Computed values

| Formula | Symmetry | Method | Mean Mo-site bond distance (CN = 8) [Å] |
|---|---|---|---|
| monoclinic MoNbRe2 | C2/m, no. 12 | r2SCAN meta-GGA | 2.730 |